| compound | space group | case | measured | functional | remark | result |
|---|---|---|---|---|---|---|
| TaRhSn | F-43m | - | - | HSE06 | - | calculated energy gap 1.63 eV |
| monoclinic AsNSr₆ | C2/m | - | - | r2SCAN+D3(BJ)-ATM | - | cell volume per atom 39.2 Å³ per atom |
| monoclinic As₄BGa₂In | Pm | - | - | PBEsol | without LO-TO splitting | top zone-centre optical mode 549 cm⁻¹ |
| InGa2AlSb4 | R3m | - | - | PBEsol | - | lowest zone-center optical phonon frequency (negative if imaginary) 31.09 cm⁻¹; κ_l,avg (300 K) 11.41 W/m-K; phonon thermal conductivity κ_ph in the plane normal to c at 300 K 12.96 W/m-K; mean phonon thermal conductivity κ_ph at 300 K, excluding phonon-isotope scattering 11.54 W/m-K |
| tetragonal ordered CdS₀.₅Te₀.₅ | I-42d | - | - | LDA | - | lowest zone-center optical phonon frequency (negative if imaginary) 33.12 cm⁻¹ |
| rhombohedral Sc₂Se₂Te | R-3m | - | - | r2SCAN+rVV10 | - | formation energy from the elements -1.73 eV atom⁻¹ |
| tetragonal AlGe₂Sb | I-42d | under biaxial strain of +0.8% in the (001) plane | - | HISS | - | calculated E_g^dir 1.051 eV; E(ε) − E(0) 1.180 meV per atom; mean biaxial stress (tension positive) 0.897 GPa |
| ZrAgGa2 | P4/mmm | +3% biaxial strain in the (001) plane, other dimensions held | - | PET-OMAD-S (machine-learned potential) | - | E(ε) − E(0) 20.30 meV per atom; mean biaxial stress (tension positive) 5.873 GPa |
| tetragonal NbO₄Y | - | under biaxial strain of +2.4% in the (001) plane | unstrained NbO4Y (C2/c): band gap 4.1 eV | r2SCAN-L | - | calculated E_g^dir 3.953 eV |
| ScTiO | P4/nmm | - | - | MACE-MPA-0 (machine-learned potential) | - | second-order elastic constant C44 63.97 GPa; isotropic Poisson ratio (VRH) 0.288; polycrystalline P-wave velocity 6.633 km/s; polycrystalline transverse sound velocity 3.619 km/s; elastic-constant Debye temperature T_D 508.2 K |
| tetragonal AlAsO₈SbY | I-4m2 | - | - | r2SCAN+D3(BJ)-ATM+SOC | - | electron effective mass m* 0.40 m₀ |
| orthorhombic La₄O₄STe | Cmmm | - | - | r2SCAN | - | cell volume per atom 21.2 Å³ per atom |